First-principles data

At the vdW-DF3-opt1 level, Mg3Zn8Sn [P3m1] shows an electronic DOS in a window of about ±0.4 eV centered on the Fermi energy of 0.298 states/eV per atom.

According to r2SCAN+SOC, Pt substituting for Pd in SrPd4Al8 [C2/m] (1 in 8) has an electronic DOS in a window of about ±0.4 eV centered on the Fermi energy of 0.268 states/eV per atom.

According to DFT-PBEsol, W substituting for Ti (site 2 of 2) in Ti4SnC2P [P-6m2] (1 in 16) has an electronic DOS in a window of about ±0.4 eV centered on the Fermi energy of 0.379 states/eV per atom.

According to DFT (r2SCAN), W substituting for Sc in ScZrN2 [P4/mmm] (10% W) has an electronic DOS in a window of about ±0.4 eV centered on the Fermi energy of 0.246 states/eV per atom.

At the DFT (LDA) level, neutral B at an interstitial site in CaMg2Cu2 [C2/m] (45-atom cell) shows an electronic DOS in a window of about ±0.4 eV centered on the Fermi energy of 0.450 states/eV per atom.

At the OFR2 level, YPt2Zn [P4/mmm] shows an electronic DOS in a window of about ±0.4 eV centered on the Fermi energy of 0.250 states/eV per atom.

According to HSE12, Bi substituting for Si (next to 2 Co and 2 Ni) in Co3NiSi8 [P4/mmm] (1 in 32) has an electronic DOS in a window of about ±0.4 eV centered on the Fermi energy of 0.187 states/eV per atom.

At the SOGGA level, Ag substituting for Pt (site 2 of 3) in Ca2Pt4ZnSi3 [P-4m2] (1 in 16) shows an electronic DOS in a window of about ±0.4 eV centered on the Fermi energy of 0.494 states/eV per atom.

According to DFT (r2SCAN), Sc8As3Te4S [R-3m] has an electronic DOS in a window of about ±0.4 eV centered on the Fermi energy of 0.471 states/eV per atom.

According to DFT (r2SCAN), Ca4Cu6AlInSn8 [I-42m] has an electronic DOS in a window of about ±0.4 eV centered on the Fermi energy of 0.252 states/eV per atom and an energy of mixing ΔE_mix (reference states: Ca2Cu3AlSn4 and Ca2Cu3InSn4, both in space group P-4m2) of -1.237 meV/atom.

At the hybrid DFT (HSE06) level, Ca2Cu3ZnGa4 [P-4m2] shows an electronic DOS in a window of about ±0.4 eV centered on the Fermi energy of 0.329 states/eV per atom.

According to DFT (LDA), PdCu5Zn6 [Cmmm] has an electronic DOS in a window of about ±0.4 eV centered on the Fermi energy of 0.286 states/eV per atom.

According to DFT-PBEsol, Bi substituting for Cu in copper germanium sulfide [Imm2] (1 in 10) has an electronic DOS in a window of about ±0.4 eV centered on the Fermi energy of 0.166 states/eV per atom.

According to hybrid DFT (HSE06), Au substituting for Zn in V2Ir3Zn [P4/mmm] (1 in 4) has an electronic DOS in a window of about ±0.4 eV centered on the Fermi energy of 0.636 states/eV per atom.

According to hybrid DFT (HSE06), Y substituting for Ti in L12 TiIr3 [Pm-3m] (1 in 8) has an electronic DOS in a window of about ±0.4 eV centered on the Fermi energy of 0.508 states/eV per atom.

According to rev-vdW-DF2, Ag substituting for In in HfPd2In [P4/mmm] (under +1.6% of biaxial strain in the (001) plane (on the ordered crystal's own axes), 10% Ag) has an electronic DOS in a window of about ±0.4 eV centered on the Fermi energy of 0.516 states/eV per atom.

At the HISS level, a neutral In vacancy in AgIn2Ga9 [P4/mmm] (24-atom cell) shows an electronic DOS in a window of about ±0.4 eV centered on the Fermi energy of 0.341 states/eV per atom.

At the HISS level, Cu substituting for Ir in MnFeIrAl [R3m] (1 in 8) (remark: doubtful: the cells may be in different spin or electronic states, so their differences needn't come from the stated change) shows an electronic DOS in a window of about ±0.4 eV centered on the Fermi energy of 0.246 states/eV per atom, a spin polarization around the Fermi energy of -21.49 %, a net magnetic moment of the simulation cell (spin only) of 12.65 Bohr magnetons and a largest local spin magnetic moment μ_spin of 4.161 Bohr magnetons.

According to DFT-PBEsol, a neutral vacancy on the As sublattice in BaMn2As2O [P4/mmm] (24-atom cell) has an electronic DOS in a window of about ±0.4 eV centered on the Fermi energy of 0.534 states/eV per atom, a net magnetic moment of the simulation cell (spin only) of 0.000 Bohr magnetons and a largest local spin magnetic moment μ_spin of 3.222 Bohr magnetons.

According to AM05, monoclinic wolframite-type copper tungstate [P2/c] (remark: not the ground state) has an electronic DOS in a window of about ±0.4 eV centered on the Fermi energy of 0.445 states/eV per atom.

At the DFT-PBEsol level, MoMn2Ga [P4/mmm] shows an electronic DOS in a window of about ±0.4 eV centered on the Fermi energy of 1.010 states/eV per atom, a spin polarization around the Fermi energy of -28.65 % and a largest local spin magnetic moment μ_spin of 0.398 Bohr magnetons.

According to HSE03, a neutral vacancy on the N sublattice (next to 3 Hf and 3 Zr) in HfZr2TiN4 [P3m1] (32-atom cell) has an electronic DOS in a window of about ±0.4 eV centered on the Fermi energy of 0.291 states/eV per atom.

At the HISS level, As substituting for Si (4-fold site) in Ba2MgAu4Si3 [P-4m2] (1 in 12) shows an electronic DOS in a window of about ±0.4 eV centered on the Fermi energy of 0.327 states/eV per atom.

According to DFT-PBEsol, a neutral vacancy on the Pt sublattice (4-fold site) in Ba2Pt3AuGa4 [P-4m2] (30-atom cell) has an electronic DOS in a window of about ±0.4 eV centered on the Fermi energy of 0.591 states/eV per atom.

At the rMS-RPBEl level, W5Mo2 [R-3m] shows an electronic DOS in a window of about ±0.4 eV centered on the Fermi energy of 0.509 states/eV per atom.

At the BLYP level, a neutral vacancy on the Ba sublattice in Ba2ScHfO6 [Fm-3m] (30-atom cell) shows an electronic DOS in a window of about ±0.4 eV centered on the Fermi energy of 0.874 states/eV per atom.

At the hybrid DFT (HSE06) level, B6C [R-3m] shows an electronic DOS in a window of about ±0.4 eV centered on the Fermi energy of 0.083 states/eV per atom.

At the DFT (r2SCAN) level, a neutral vacancy on the Zn sublattice (site 2 of 4) in AgZn7Ga4 [P-3m1] (48-atom cell) shows an electronic DOS in a window of about ±0.4 eV centered on the Fermi energy of 0.313 states/eV per atom.

According to rMS-RPBEl, neutral Te on the Se site in ZrTaSeTe3 [P3m1] (24-atom cell) has an electronic DOS in a window of about ±0.4 eV centered on the Fermi energy of 0.436 states/eV per atom.

At the DFT-PBEsol level, Pd substituting for Cu in BaCu2Al3 [P6/mmm] (1 in 12) shows an electronic DOS in a window of about ±0.4 eV centered on the Fermi energy of 0.391 states/eV per atom.

At the hybrid DFT (HSE06) level, a neutral Ta-on-V antisite in TaNb4VC3 [P3m1] (36-atom cell) shows an electronic DOS in a window of about ±0.4 eV centered on the Fermi energy of 0.272 states/eV per atom.

At the optB86b-vdW level, W3ReSe7Te [Pm] shows an electronic DOS in a window of about ±0.4 eV centered on the Fermi energy of 0.225 states/eV per atom.